Relaxed structures from a DFT study of these cases:
- P on Si's site with added H near the interface of Si2N2O on Si(001)
- P on Si's site near the interface of Si2N2O on Si(001)

They can include metastable forms and reference structures, such as a clean host or a free molecule. Learned potentials proposed many of the starting structures, and made any amorphous part.

A periodic cell (H9N50O25PSi160), relaxed in r2SCAN:
245
Lattice="11.5491 0 0 0 11.5491 0 -0.0578 0.2343 28.0609" pbc="T T T"
O 7.357 7.468 0.108
N 11.327 0.232 0.173
N 3.503 3.338 0.357
Si 9.492 3.913 0.72
Si 6.537 11.486 0.677
Si 1.383 0.336 0.895
Si 5.102 3.704 0.921
Si 5.893 7.63 0.869
Si 1.365 7.771 0.907
Si 9.7 0.103 0.987
Si 10.478 7.814 0.987
Si 2.077 4.028 1.139
Si 1.903 9.814 2.03
Si 5.817 1.817 2.104
Si 9.622 5.878 2.073
Si 5.961 9.65 2.093
Si 9.526 2.069 2.25
Si 5.585 5.715 2.188
Si 9.758 9.681 2.248
Si 1.673 2.094 2.41
Si 1.922 5.987 2.364
Si 7.646 5.83 3.442
Si 3.9 9.772 3.37
Si 3.809 1.932 3.481
Si 7.625 2.005 3.588
Si 11.472 5.79 3.593
Si 7.784 9.635 3.56
Si 0.099 9.764 3.603
Si 11.361 2.058 3.738
Si 3.826 5.943 3.688
Si 7.699 0.048 4.902
Si 3.831 0.06 4.877
Si 3.834 3.897 4.865
Si 7.673 3.955 4.891
Si 7.68 7.727 4.9
Si -0.011 7.788 4.902
Si 3.867 7.916 4.907
Si 11.516 0.09 5.002
Si 11.477 3.964 5.042
Si 5.759 0.081 6.248
Si 5.745 3.96 6.242
Si 1.929 0.092 6.286
Si 9.582 0.069 6.32
Si 1.929 3.917 6.264
Si 9.544 3.963 6.329
Si 1.925 7.81 6.262
Si 5.769 7.827 6.29
Si 9.606 7.794 6.27
Si 1.924 2.018 7.641
Si 5.765 2.031 7.598
Si 9.585 2.016 7.65
Si 1.941 5.855 7.599
Si 5.736 5.869 7.626
Si 9.59 5.893 7.647
Si 1.901 9.723 7.649
Si 5.765 9.747 7.658
Si 9.58 9.709 7.679
Si -0.002 5.857 8.945
Si -0.019 2.033 8.981
Si 7.664 2.039 8.997
Si 3.85 2.052 8.98
Si 3.823 5.845 9.003
Si 7.668 5.888 8.989
Si -0.015 9.729 9.018
Si 3.832 9.735 9.012
Si 7.66 9.758 9.05
Si 3.841 0.151 10.349
Si 11.522 3.959 10.34
Si 0.012 7.759 10.315
Si 3.829 7.778 10.33
Si 7.652 7.8 10.348
Si -0.01 0.135 10.364
Si 7.661 0.16 10.405
Si 3.817 3.933 10.403
Si 7.692 3.96 10.354
Si 9.62 7.749 11.629
Si 9.617 0.124 11.724
Si 1.93 0.188 11.722
Si 5.777 3.948 11.72
Si 9.617 3.913 11.737
Si 1.922 7.793 11.697
Si 5.731 7.759 11.701
Si 5.72 0.153 11.769
Si 1.854 3.958 11.751
Si 9.63 9.671 12.946
Si 9.585 5.869 13.041
Si 5.705 9.705 12.99
Si 1.917 9.775 12.966
Si 5.759 5.846 13.1
Si 1.93 5.898 13.108
Si 9.656 1.998 13.171
Si 1.855 2.082 13.186
Si 5.756 2.1 13.167
P 3.792 2.873 14.072
Si 7.676 9.543 14.208
Si 3.789 9.746 14.345
Si 0.005 9.833 14.282
Si 7.689 5.776 14.449
Si 11.498 6 14.375
Si 7.719 1.936 14.538
Si 3.868 5.888 14.502
Si -0.016 2.044 14.701
Si 7.652 11.355 15.609
H 3.934 1.142 15.738
Si 7.614 7.732 15.725
Si 3.783 7.862 15.727
Si -0.015 7.994 15.662
Si -0.008 4.197 15.839
Si 7.819 3.891 15.898
Si 11.453 11.49 15.95
Si 3.828 4.107 16.053
Si 3.84 11.257 16.104
Si 9.565 8.216 16.91
Si 5.916 10.587 16.976
Si 1.85 7.851 17.09
Si 5.678 8.13 17.07
Si 5.901 3.627 17.219
Si 9.373 11.114 17.172
Si 9.733 4.413 17.319
Si 1.782 4.629 17.318
Si 1.811 11.047 17.303
O 9.287 0.999 18.011
N 1.688 6.284 18.031
N 1.842 9.398 18.018
N 9.109 9.582 18.061
N 6.093 2.154 18.257
H 10.076 3.338 18.274
O 5.322 7.222 18.43
O 1.498 3.479 18.475
Si 9.774 6.573 18.464
N 1.916 0.632 18.625
N 6.295 4.655 18.619
Si 6.166 0.46 18.746
N 8.261 7.143 19.088
Si 1.722 2.185 19.42
Si 5.503 5.943 19.43
Si 8.853 1.442 19.497
Si 6.639 3.229 19.504
Si 8.302 8.836 19.487
N 4.857 11.196 19.626
Si 3.311 0.321 19.723
Si 1.117 6.536 19.689
N 11.022 7.03 19.651
Si 1.636 9.427 19.718
N 7.505 0.46 19.893
H 7.915 6.66 19.913
O 6.818 9.367 19.95
N 3.368 2.032 19.963
N 8.241 3 19.972
N 4.107 5.111 20.006
O 0.065 9.646 20.077
N 2.102 7.886 20.359
O 10.127 1.15 20.453
N 2.519 10.603 20.618
Si 4.114 3.388 20.669
Si 10.839 8.376 20.742
O 5.707 3.087 20.843
N 1.34 5.289 20.785
O 6.274 6.448 20.834
Si 5.512 9.99 20.765
N 0.805 2.473 20.939
N 9.22 8.76 20.958
Si 2.998 5.45 21.253
N 4.727 8.565 21.442
Si 7.495 0.318 21.608
Si 10.846 2.052 21.598
Si 8.429 3.25 21.69
O 10.042 3.48 21.791
Si 1.339 3.881 21.791
Si 3.075 8.107 21.821
N 3.056 3.854 21.884
N 6.029 11.114 22.005
H 7.686 4.422 22.132
Si 5.911 7.428 22.112
O -0.024 8.165 22.202
Si 2.419 10.759 22.29
N 8.718 10.96 22.348
N 8.038 1.755 22.499
N 3.05 6.558 22.528
Si 8.681 9.276 22.496
O 3.61 11.715 22.723
N 7.163 8.46 22.757
O 1.071 11.405 22.851
N 2.593 9.241 22.999
Si 5.129 0.309 23.227
N 10.753 1.409 23.222
Si 9.139 0.702 23.418
N 5.167 2.021 23.387
H 6.048 2.516 23.429
N 0.801 4.243 23.44
N 5.38 6.369 23.47
H 6.773 8.799 23.638
Si 11.096 8.06 23.762
Si 0.812 1.069 23.897
O 7.945 6.049 23.87
N 10.528 6.484 23.946
N 9.732 9.111 23.929
N 2.198 2.108 23.966
Si 3.774 5.957 24.001
Si 3.872 2.594 24.305
N 3.491 4.3 24.448
Si 11.313 5.087 24.427
Si 6.525 5.953 24.617
Si 1.885 3.662 24.674
Si 2.194 9.349 24.654
Si 9.206 5.928 24.831
N 5.397 11.342 24.824
N 0.876 8.208 24.859
N 8.517 11.555 24.913
N 9.869 4.337 25.019
H 1.785 10.687 24.957
H 5.215 10.396 25.132
O 6.547 4.45 25.224
Si 9.203 10.024 25.292
N 3.21 6.774 25.416
O 0.564 0.701 25.46
O 3.457 9.288 25.744
O 6.432 7.095 25.783
N 0.668 5.523 25.875
Si 1.512 6.972 25.882
N 4.126 2.069 25.975
Si 5.411 0.962 26.076
N 6.857 1.943 26.147
O 8.071 9.179 26.115
O 8.914 6.671 26.249
N 9.789 1.729 26.326
N 1.626 3.229 26.342
O 10.409 10.481 26.295
Si 8.252 0.972 26.373
Si 9.757 3.423 26.45
Si 10.974 0.47 26.55
Si 6.871 3.611 26.601
Si 7.698 7.692 26.61
Si 3.553 7.935 26.655
Si 2.942 2.432 27.15
Si 0.792 4.413 27.261
N 8.365 3.874 27.367
N 1.991 7.662 27.397
O 5.441 11.648 27.466
O 5.781 4.239 27.577
H 10.02 8.19 27.635
N 10.783 3.977 27.699
O 4.719 8.022 27.734
O 2.412 1.011 27.794
N 8.138 0.285 28.01

A periodic cell (H9N50O25PSi160), relaxed in r2SCAN:
245
Lattice="11.5491 0 0 0 11.5491 0 -0.0578 0.2343 28.0609" pbc="T T T"
O 7.339 7.492 0.105
N 11.363 0.228 0.17
N 3.542 3.26 0.343
Si 9.526 3.935 0.74
Si 6.561 11.476 0.686
Si 1.425 0.276 0.891
Si 5.124 3.676 0.934
Si 5.869 7.618 0.865
Si 1.369 7.697 0.899
Si 9.738 0.09 1.001
Si 10.49 7.787 0.994
Si 2.125 3.964 1.146
Si 1.92 9.747 2.024
Si 5.851 1.791 2.111
Si 9.638 5.865 2.101
Si 5.969 9.626 2.096
Si 9.569 2.058 2.248
Si 5.592 5.691 2.19
Si 9.779 9.655 2.252
Si 1.714 2.028 2.411
Si 1.947 5.926 2.363
Si 7.652 5.787 3.447
Si 3.913 9.726 3.377
Si 3.845 1.887 3.493
Si 7.664 1.964 3.59
Si 11.501 5.731 3.596
Si 7.802 9.588 3.562
Si 0.118 9.705 3.612
Si 11.399 2.004 3.74
Si 3.842 5.896 3.698
Si 3.859 3.85 4.876
Si 7.692 3.909 4.896
Si 0.014 7.719 4.909
Si 7.702 7.671 4.908
Si 3.887 7.864 4.915
Si 7.724 11.549 4.906
Si 3.853 11.559 4.888
Si 11.504 3.908 5.049
Si -0.009 11.584 5.009
Si 1.953 3.86 6.273
Si 5.768 3.901 6.255
Si 9.565 3.894 6.331
Si 1.947 7.746 6.269
Si 9.633 7.691 6.282
Si 5.791 7.76 6.295
Si 9.604 11.55 6.331
Si 1.95 11.583 6.298
Si 5.785 11.57 6.258
Si 1.947 1.962 7.65
Si 5.785 1.971 7.611
Si 1.964 5.79 7.613
Si 5.761 5.805 7.643
Si 9.604 1.956 7.659
Si 9.613 5.79 7.694
Si 9.609 9.611 7.656
Si 1.922 9.654 7.652
Si 5.788 9.673 7.657
Si 0.003 1.966 8.987
Si 3.87 1.984 8.994
Si 7.684 1.962 9.013
Si 0.04 5.753 8.989
Si 3.845 5.778 9.017
Si 7.675 5.783 9.037
Si -0.001 9.635 9.007
Si 7.698 9.639 9.023
Si 3.853 9.658 9.013
Si 0.028 7.675 10.327
Si 3.844 7.707 10.346
Si 0 11.597 10.33
Si 3.86 11.618 10.343
Si 7.704 11.585 10.348
Si 0.031 3.853 10.412
Si 3.841 3.868 10.42
Si 7.681 3.854 10.43
Si 7.675 7.709 10.374
Si 1.926 0.1 11.684
Si 1.93 7.697 11.709
Si 5.743 7.65 11.72
Si 9.648 7.68 11.659
Si 5.784 11.583 11.696
Si 9.633 11.605 11.688
Si 5.742 3.834 11.81
Si 1.934 3.857 11.838
Si 9.644 3.867 11.767
Si 9.675 9.631 12.941
Si 1.902 9.699 12.94
Si 5.715 9.622 12.964
Si 9.657 1.929 13.128
Si 9.618 5.818 13.103
Si 1.946 1.902 13.22
Si 5.74 1.877 13.164
Si 1.968 5.822 13.156
Si 5.752 5.761 13.168
Si 7.705 9.534 14.161
Si 3.775 9.678 14.301
Si 0.028 9.793 14.321
Si -0.008 5.931 14.45
P 3.868 1.907 14.535
Si 7.739 1.934 14.512
Si 7.705 5.734 14.502
Si 11.513 1.96 14.628
Si 3.874 5.799 14.593
Si 7.723 11.368 15.542
Si 3.792 7.832 15.721
Si 7.646 7.759 15.687
Si 0.017 7.97 15.717
Si 11.496 4.041 15.82
Si 3.827 11.474 15.778
Si 7.812 3.853 15.964
Si 11.465 11.494 15.977
Si 3.759 4.18 16.279
H 1.27 3.978 16.506
Si 5.879 10.791 16.805
Si 9.568 8.218 16.92
Si 5.713 8.303 16.953
Si 1.897 7.952 17.135
Si 5.827 3.732 17.226
Si 9.368 11.129 17.178
Si 1.904 11.232 17.263
Si 9.759 4.376 17.368
O 9.218 1.03 17.996
N 1.953 9.572 18.015
N 1.724 6.47 18.14
N 9.091 9.592 18.063
Si 2.881 5.118 18.228
N 5.939 2.255 18.349
H 10.101 3.348 18.384
O 5.499 7.487 18.383
Si 9.757 6.582 18.486
N 2.116 0.791 18.63
N 6.237 4.771 18.641
Si 6.108 0.54 18.69
O 2.167 3.671 18.799
N 8.257 7.149 19.144
Si 5.498 6.159 19.32
Si 8.778 1.528 19.466
Si 6.504 3.36 19.544
Si 8.296 8.854 19.484
N 4.847 11.103 19.5
Si 1.979 2.28 19.591
N 3.883 5.664 19.625
Si 1.067 6.671 19.738
N 10.974 7.102 19.687
Si 1.614 9.511 19.705
Si 3.332 0.222 19.772
N 7.444 0.515 19.864
N 8.124 3.066 19.975
H 7.943 6.674 19.985
O 6.83 9.391 19.979
O 0.032 9.737 20.023
O 10.059 1.257 20.434
N 2.013 8.004 20.408
N 3.395 1.741 20.492
Si 10.819 8.476 20.736
Si 5.484 9.996 20.697
N 2.503 10.603 20.689
N 1.362 5.39 20.771
O 6.162 6.485 20.824
N 0.801 2.584 20.925
O 5.642 3.316 20.939
N 9.206 8.857 20.961
Si 3.071 5.506 21.095
N 4.689 8.631 21.444
Si 4.221 2.783 21.482
Si 7.431 0.383 21.568
Si 10.822 2.154 21.553
Si 8.37 3.319 21.672
O 9.985 3.558 21.764
Si 1.344 4.002 21.754
N 3.097 3.963 21.785
Si 3.036 8.154 21.812
N 5.922 11.206 21.918
Si 5.859 7.476 22.102
H 7.659 4.494 22.154
O 11.484 8.26 22.21
N 3.113 6.572 22.434
Si 2.334 10.746 22.356
N 8.609 11.022 22.372
N 7.943 1.823 22.496
Si 8.635 9.331 22.49
N 7.132 8.49 22.756
O 0.999 11.473 22.833
N 2.507 9.218 23.038
O 3.505 11.619 23.015
N 4.878 2.13 23.085
Si 5.059 0.296 23.186
N 10.684 1.491 23.187
H 5.797 2.57 23.225
Si 9.072 0.78 23.401
N 0.779 4.322 23.367
N 5.383 6.395 23.464
H 6.819 8.682 23.708
Si 11.056 8.11 23.761
Si 0.732 1.15 23.867
N 2.087 2.23 23.931
Si 3.769 5.997 23.937
O 7.93 6.097 23.875
N 10.491 6.533 23.945
N 9.694 9.17 23.924
Si 3.704 2.627 24.331
Si 11.259 5.109 24.336
N 3.456 4.346 24.447
Si 6.512 5.998 24.623
Si 1.8 3.84 24.734
Si 2.125 9.35 24.695
H 6.543 11.073 24.71
N 5.629 11.522 24.725
Si 9.182 5.975 24.84
N 0.813 8.189 24.89
H 1.624 10.666 24.937
N 8.504 11.62 24.935
N 9.846 4.38 25.007
O 6.546 4.498 25.241
N 3.21 6.844 25.337
Si 9.199 10.078 25.297
O 0.542 0.756 25.428
N 0.814 5.378 25.722
Si 1.524 6.932 25.827
O 6.425 7.155 25.771
O 3.34 9.35 25.828
N 4.119 2.002 25.894
Si 5.478 1.004 26.081
O 8.063 9.235 26.122
N 6.888 2.011 26.195
O 8.903 6.722 26.252
O 10.414 10.528 26.283
Si 8.284 1.033 26.421
N 9.815 1.783 26.356
N 1.654 3.172 26.362
Si 9.768 3.481 26.452
Si 10.993 0.509 26.555
Si 6.897 3.679 26.626
Si 7.685 7.744 26.613
Si 3.522 7.951 26.647
Si 2.958 2.366 27.144
Si 0.843 4.372 27.273
N 8.39 3.938 27.381
N 1.975 7.551 27.379
O 5.491 11.663 27.439
O 5.783 4.272 27.589
H 10.033 8.165 27.642
N 10.804 4.06 27.677
O 4.689 8.001 27.729
O 2.455 0.935 27.772
N 8.167 0.297 28.022

A periodic cell (H9N50O25PSi160, charge +1, net moment 1 μB), relaxed in r2SCAN:
245
Lattice="11.5491 0 0 0 11.5491 0 -0.0578 0.2343 28.0609" pbc="T T T"
O 7.34 7.491 0.107
N 11.363 0.228 0.173
N 3.543 3.264 0.347
Si 9.526 3.938 0.738
Si 6.563 11.478 0.689
Si 1.425 0.278 0.894
Si 5.125 3.68 0.937
Si 5.87 7.62 0.865
Si 1.369 7.698 0.897
Si 9.739 0.093 1.004
Si 10.489 7.792 0.993
Si 2.124 3.967 1.148
Si 1.92 9.749 2.025
Si 5.852 1.796 2.114
Si 9.636 5.871 2.102
Si 5.97 9.629 2.097
Si 9.569 2.063 2.249
Si 5.592 5.696 2.193
Si 9.78 9.659 2.254
Si 1.713 2.033 2.413
Si 1.944 5.931 2.366
Si 3.913 9.732 3.378
Si 3.844 1.894 3.493
Si 7.653 5.795 3.451
Si 7.665 1.973 3.592
Si 11.497 5.742 3.601
Si 7.803 9.595 3.564
Si 0.119 9.712 3.613
Si 11.398 2.014 3.743
Si 3.841 5.905 3.699
Si 3.859 3.857 4.874
Si 7.692 3.917 4.898
Si 0.011 7.731 4.916
Si 7.702 7.681 4.913
Si 3.886 7.873 4.916
Si 3.852 11.567 4.887
Si 7.725 11.557 4.907
Si -0.01 0.043 5.009
Si 11.503 3.917 5.051
Si 1.954 3.87 6.272
Si 5.767 3.911 6.254
Si 9.565 3.906 6.334
Si 9.629 7.709 6.294
Si 1.947 7.757 6.272
Si 5.789 7.771 6.297
Si 1.95 11.593 6.297
Si 5.784 11.58 6.256
Si 9.604 11.562 6.332
Si 1.946 1.972 7.648
Si 5.784 1.981 7.609
Si 1.964 5.8 7.612
Si 5.76 5.815 7.642
Si 9.602 1.968 7.661
Si 9.611 5.802 7.696
Si 9.603 9.636 7.674
Si 1.921 9.667 7.654
Si 5.786 9.687 7.658
Si 0.004 1.979 8.987
Si 3.869 1.995 8.991
Si 7.68 1.977 9.013
Si 0.04 5.766 8.985
Si 3.845 5.791 9.016
Si 7.672 5.798 9.037
Si 0.002 9.654 9.014
Si 3.853 9.673 9.015
Si 7.685 9.667 9.04
Si 3.858 0.087 10.346
Si 0.027 7.687 10.322
Si 3.846 7.72 10.344
Si 0.002 11.617 10.338
Si 0.027 3.866 10.407
Si 3.839 3.878 10.415
Si 7.679 3.868 10.428
Si 7.676 7.726 10.372
Si 7.689 11.617 10.372
Si 1.931 0.117 11.694
Si 1.929 7.719 11.702
Si 5.747 7.674 11.715
Si 9.648 7.693 11.655
Si 5.761 11.617 11.728
Si 9.633 11.616 11.691
Si 1.932 3.868 11.834
Si 5.738 3.851 11.809
Si 9.642 3.877 11.764
Si 9.677 9.64 12.94
Si 1.901 9.713 12.945
Si 5.721 9.639 12.968
Si 9.656 1.94 13.125
Si 1.94 5.842 13.141
Si 9.613 5.829 13.093
Si 1.935 1.928 13.24
Si 5.73 1.929 13.211
Si 5.764 5.779 13.153
Si 7.71 9.544 14.161
Si 3.78 9.694 14.296
Si 0.027 9.801 14.323
Si -0.021 5.945 14.446
Si 7.751 1.942 14.52
Si 7.707 5.747 14.499
Si 3.86 5.841 14.542
P 3.839 1.94 14.606
Si 11.503 1.964 14.637
Si 7.726 11.372 15.546
Si 7.651 7.769 15.686
Si 3.789 7.853 15.724
Si 0.014 7.976 15.717
Si -0.032 4.052 15.81
Si 3.823 11.47 15.806
Si 7.866 3.864 15.957
Si 11.46 11.495 15.984
Si 3.852 4.239 16.259
H 1.306 4.007 16.466
Si 5.886 10.79 16.811
Si 9.569 8.221 16.925
Si 5.718 8.303 16.955
Si 1.892 7.945 17.136
Si 5.903 3.705 17.232
Si 9.368 11.131 17.187
Si 1.893 11.218 17.275
Si 9.8 4.38 17.384
O 9.214 1.033 17.998
N 1.945 9.559 18.017
N 1.723 6.452 18.131
N 9.091 9.592 18.066
Si 2.854 5.087 18.237
N 5.954 2.247 18.344
H 10.125 3.341 18.392
O 5.494 7.464 18.367
Si 9.763 6.585 18.491
N 2.114 0.775 18.633
N 6.247 4.761 18.635
Si 6.117 0.527 18.699
O 2.156 3.634 18.76
N 8.259 7.144 19.144
Si 5.501 6.146 19.318
Si 8.781 1.524 19.474
Si 8.297 8.85 19.489
N 4.851 11.097 19.501
Si 1.972 2.261 19.597
Si 6.508 3.351 19.554
N 3.884 5.632 19.602
Si 1.069 6.664 19.738
N 10.979 7.102 19.686
Si 1.615 9.502 19.71
Si 3.335 0.21 19.775
N 7.447 0.512 19.87
N 8.128 3.063 19.979
H 7.95 6.67 19.989
O 6.828 9.384 19.971
O 0.034 9.732 20.026
O 10.065 1.25 20.435
N 2.019 7.992 20.401
N 3.399 1.735 20.486
Si 10.821 8.473 20.742
Si 5.488 9.988 20.703
N 2.507 10.591 20.69
N 1.37 5.371 20.751
O 6.153 6.473 20.819
N 0.802 2.577 20.923
O 5.639 3.308 20.937
N 9.207 8.851 20.963
Si 3.076 5.493 21.086
N 4.691 8.621 21.439
Si 4.221 2.77 21.489
Si 7.433 0.378 21.577
Si 10.825 2.145 21.559
Si 8.375 3.316 21.68
O 9.99 3.551 21.763
Si 1.347 3.993 21.756
N 3.098 3.952 21.778
Si 3.04 8.146 21.811
N 5.923 11.2 21.921
Si 5.859 7.467 22.103
H 7.662 4.492 22.155
O 11.488 8.253 22.211
N 3.121 6.56 22.421
Si 2.335 10.737 22.359
N 8.612 11.017 22.374
N 7.947 1.819 22.498
Si 8.637 9.326 22.495
N 7.132 8.484 22.751
O 1 11.469 22.83
N 2.51 9.207 23.036
O 3.507 11.613 23.01
N 4.878 2.122 23.088
Si 5.06 0.287 23.192
N 10.687 1.484 23.19
H 5.796 2.563 23.229
Si 9.075 0.773 23.407
N 0.781 4.32 23.363
N 5.385 6.39 23.463
H 6.819 8.671 23.705
Si 11.056 8.105 23.765
Si 0.736 1.143 23.87
N 2.087 2.227 23.93
Si 3.771 5.99 23.935
O 7.929 6.094 23.876
N 10.49 6.529 23.944
N 9.695 9.166 23.926
Si 3.703 2.622 24.336
Si 11.258 5.104 24.333
N 3.456 4.341 24.442
Si 6.513 5.994 24.626
Si 1.8 3.839 24.736
Si 2.127 9.342 24.696
H 6.532 11.052 24.722
N 5.627 11.516 24.731
Si 9.182 5.971 24.842
N 0.814 8.185 24.892
H 1.629 10.662 24.928
N 8.506 11.616 24.938
N 9.847 4.376 25.006
O 6.545 4.493 25.242
N 3.21 6.842 25.331
Si 9.201 10.074 25.301
O 0.546 0.748 25.431
N 0.817 5.371 25.717
Si 1.525 6.927 25.826
O 6.424 7.152 25.773
O 3.341 9.346 25.828
N 4.12 2.001 25.898
Si 5.479 1.002 26.085
O 8.061 9.232 26.121
N 6.889 2.009 26.196
O 8.904 6.719 26.254
O 10.415 10.524 26.286
Si 8.285 1.032 26.423
N 9.817 1.781 26.356
N 1.657 3.17 26.364
Si 9.77 3.478 26.452
Si 10.995 0.505 26.558
Si 6.897 3.677 26.628
Si 7.684 7.741 26.615
Si 3.524 7.946 26.646
Si 2.96 2.366 27.149
Si 0.843 4.37 27.273
N 8.391 3.936 27.382
N 1.977 7.544 27.378
O 5.492 11.663 27.444
O 5.786 4.273 27.592
H 10.029 8.169 27.642
N 10.805 4.061 27.677
O 4.689 7.999 27.729
O 2.458 0.936 27.779
N 8.168 0.298 28.026

A periodic cell (H9N50O25PSi160), relaxed in r2SCAN:
245
Lattice="11.5491 0 0 0 11.5491 0 -0.0578 0.2343 28.0609" pbc="T T T"
O 7.357 7.469 0.1
N 11.327 0.229 0.165
N 3.503 3.335 0.352
Si 9.493 3.911 0.711
Si 6.538 11.484 0.669
Si 1.382 0.334 0.888
Si 5.102 3.701 0.915
Si 5.893 7.629 0.859
Si 1.366 7.769 0.899
Si 9.701 0.099 0.979
Si 10.479 7.811 0.981
Si 2.076 4.025 1.132
Si 1.9 9.81 2.029
Si 5.817 1.813 2.098
Si 9.622 5.874 2.067
Si 5.963 9.645 2.09
Si 9.526 2.066 2.242
Si 5.585 5.712 2.18
Si 9.758 9.677 2.242
Si 1.672 2.091 2.404
Si 1.921 5.984 2.357
Si 7.646 5.822 3.435
Si 3.899 9.764 3.367
Si 3.808 1.925 3.475
Si 7.625 1.998 3.583
Si 11.471 5.784 3.588
Si 7.787 9.626 3.559
Si 0.094 9.755 3.605
Si 11.36 2.051 3.733
Si 3.825 5.936 3.681
Si 7.699 0.041 4.899
Si 3.829 0.053 4.872
Si 3.833 3.89 4.858
Si 7.673 3.948 4.886
Si 7.683 7.714 4.901
Si 11.532 7.776 4.905
Si 3.866 7.906 4.904
Si 11.511 0.085 5
Si 11.475 3.958 5.038
Si 5.758 0.073 6.243
Si 5.744 3.952 6.237
Si 1.926 0.083 6.281
Si 9.578 0.06 6.323
Si 1.927 3.909 6.259
Si 9.542 3.951 6.327
Si 1.921 7.799 6.258
Si 5.77 7.817 6.286
Si 9.603 7.767 6.285
Si 1.921 2.01 7.635
Si 5.763 2.024 7.593
Si 1.936 5.844 7.598
Si 5.736 5.859 7.623
Si 1.896 9.712 7.642
Si 9.581 2.01 7.654
Si 9.586 5.861 7.675
Si 5.763 9.738 7.651
Si 9.576 9.694 7.676
Si -0.019 2.017 8.982
Si 3.847 2.04 8.973
Si 7.656 2.024 9
Si 0.007 5.827 8.967
Si 3.821 5.847 8.995
Si 7.651 5.859 9.013
Si -0.018 9.71 9.011
Si 3.829 9.727 9.002
Si 7.657 9.74 9.045
Si 3.836 0.141 10.34
Si 0.009 7.745 10.316
Si 3.826 7.777 10.326
Si -0.018 0.115 10.356
Si 7.66 0.141 10.399
Si -0.016 3.921 10.373
Si 3.815 3.931 10.383
Si 7.666 3.924 10.392
Si 7.644 7.786 10.351
Si 9.615 7.744 11.625
Si 9.614 0.115 11.72
Si 1.923 0.176 11.706
Si 1.921 7.802 11.692
Si 5.722 7.763 11.703
Si 5.716 0.135 11.753
Si 5.73 3.933 11.756
Si 9.611 3.903 11.751
Si 1.889 3.953 11.773
Si 9.628 9.666 12.944
Si 9.577 5.869 13.041
Si 5.68 9.704 13
Si 1.936 9.778 12.973
Si 1.922 5.907 13.1
Si 5.748 5.851 13.102
Si 9.647 1.988 13.169
Si 1.888 2.05 13.194
Si 5.704 2.054 13.187
Si 7.667 9.552 14.197
Si 0.009 9.835 14.27
Si 11.492 6.002 14.375
Si 3.788 9.853 14.392
Si 7.704 1.934 14.529
Si 7.681 5.781 14.451
Si 3.852 5.853 14.494
P 3.775 2.057 14.553
Si -0.018 2.042 14.689
Si 7.645 11.359 15.606
Si 7.605 7.746 15.717
Si 3.779 7.874 15.708
Si -0.016 8.002 15.656
Si -0.007 4.196 15.832
Si 7.819 3.893 15.888
Si 11.438 11.488 15.941
Si 3.818 4 16.02
Si 3.85 11.602 16.145
Si 9.561 8.225 16.897
Si 5.879 10.621 16.94
H 4.004 1.304 17.032
Si 1.857 7.86 17.075
Si 5.667 8.154 17.055
Si 5.907 3.625 17.213
Si 9.365 11.127 17.163
Si 9.733 4.42 17.308
Si 1.787 4.624 17.309
Si 1.803 11.087 17.287
O 9.294 1.01 18.007
N 1.695 6.285 18.013
N 1.873 9.419 17.99
N 9.11 9.591 18.046
N 6.136 2.171 18.253
H 10.073 3.346 18.265
O 5.32 7.243 18.418
O 1.49 3.485 18.471
Si 9.773 6.583 18.451
N 1.869 0.629 18.649
N 6.295 4.67 18.605
Si 6.177 0.473 18.727
N 8.262 7.153 19.078
Si 1.711 2.19 19.42
Si 5.5 5.958 19.412
Si 8.855 1.456 19.493
Si 6.653 3.251 19.499
Si 8.303 8.848 19.472
N 11.027 7.039 19.632
N 4.86 11.215 19.606
Si 3.308 0.333 19.703
Si 1.121 6.543 19.672
Si 1.652 9.44 19.692
N 7.51 0.471 19.886
H 7.914 6.671 19.902
O 6.818 9.378 19.933
N 3.362 2.042 19.951
N 8.25 3.018 19.976
N 4.104 5.123 19.986
O 0.079 9.652 20.05
N 2.109 7.894 20.337
O 10.128 1.164 20.452
Si 4.114 3.397 20.65
N 2.539 10.602 20.607
Si 10.848 8.389 20.721
Si 5.51 10.003 20.745
O 5.707 3.103 20.829
N 1.34 5.301 20.775
O 6.271 6.456 20.819
N 0.803 2.487 20.939
N 9.228 8.776 20.94
Si 3 5.46 21.237
N 4.731 8.575 21.427
Si 7.497 0.326 21.597
Si 10.846 2.064 21.599
Si 8.431 3.259 21.694
O 10.043 3.491 21.802
Si 1.342 3.895 21.783
Si 3.079 8.117 21.803
N 3.059 3.865 21.87
N 6.029 11.122 21.99
H 7.682 4.427 22.136
Si 5.912 7.437 22.097
O -0.023 8.173 22.186
Si 2.424 10.764 22.277
N 8.718 10.967 22.341
N 8.039 1.761 22.496
N 3.055 6.568 22.513
Si 8.685 9.283 22.48
N 7.17 8.462 22.741
O 3.611 11.718 22.725
O 1.075 11.414 22.834
N 2.593 9.245 22.985
Si 5.133 0.313 23.218
N 10.754 1.413 23.219
Si 9.139 0.706 23.412
N 5.171 2.025 23.379
H 6.05 2.522 23.416
N 0.808 4.254 23.434
N 5.383 6.376 23.459
H 6.785 8.796 23.626
Si 11.099 8.064 23.747
Si 0.815 1.071 23.888
O 7.947 6.053 23.863
N 10.53 6.489 23.937
N 9.734 9.116 23.915
N 2.201 2.113 23.957
Si 3.776 5.964 23.987
Si 3.876 2.598 24.295
N 3.496 4.305 24.438
Si 11.316 5.093 24.421
Si 6.525 5.957 24.608
Si 2.196 9.352 24.639
Si 1.89 3.667 24.664
Si 9.209 5.932 24.822
N 0.878 8.212 24.846
N 5.405 11.345 24.815
H 1.786 10.69 24.941
N 8.519 11.556 24.906
N 9.872 4.342 25.012
H 5.221 10.399 25.121
O 6.547 4.455 25.218
Si 9.206 10.025 25.28
N 3.21 6.778 25.405
O 0.568 0.704 25.452
O 3.458 9.292 25.733
O 6.433 7.099 25.775
N 0.666 5.53 25.873
Si 1.512 6.978 25.872
N 4.127 2.07 25.966
Si 5.413 0.964 26.068
N 6.859 1.945 26.141
O 8.076 9.181 26.107
O 8.916 6.673 26.242
N 9.791 1.73 26.32
N 1.629 3.235 26.332
O 10.413 10.482 26.284
Si 8.254 0.973 26.365
Si 9.76 3.424 26.442
Si 10.976 0.47 26.54
Si 6.872 3.614 26.593
Si 7.699 7.694 26.602
Si 3.554 7.939 26.644
Si 2.942 2.432 27.14
Si 0.794 4.417 27.253
N 8.367 3.876 27.359
N 1.992 7.668 27.387
O 5.442 11.649 27.458
O 5.782 4.236 27.572
H 10.019 8.189 27.63
N 10.786 3.976 27.692
O 4.718 8.024 27.726
O 2.409 1.012 27.787
N 8.139 0.283 28.002
